Calculated properties

HSE06-D3(BJ)//r2SCAN+rVV10 with a CCSD(T) cluster correction run on amorphous SiO2 surface with 4.1 fluorine atoms per square nanometer, etch step (*O)2SiF2 + HF(g) → (*O)SiF3 + *OH (HF breaking the Si-O back bond), 1.45 nm² slab cell, reaction at the Si with starting bonds of 1.56 and 1.58 Å to F and 1.60 and 1.61 Å to O, of which the 1.61 Å one is cleaved (remark: not checked against measurements; one patch of a glass that a learned potential made; one site of one small amorphous model; the surface is metastable, as it has a lower form) finished: E_ads of the reactant (negative if bound) = -0.21 eV, reaction energy from separated reactants to product = -0.31 eV
RPBE//r2SCAN+rVV10 run on otherwise hydrogen-terminated Si(001) 2x1 surface with rebonded SB-type steps, reaction SiCl4(g) → SiCl3* + Cl* (dissociative adsorption) at the two atoms of the upper terrace's last dimer (bare Si and bare Si), 4.73 nm² surface cell (remark: not checked against measurements) finished: reactant adsorption energy (negative if bound) = 0.24 eV, reaction energy relative to the separated reactants = -1.65 eV